First-principles data

derived from HSE06, and from the study of a defect (r²SCAN, against HSE06's band edges) run on Al14P8Te9 in P2_1, vanadium at the aluminum position finished: distance of V's acceptor level from the nearer band edge = 0.45 eV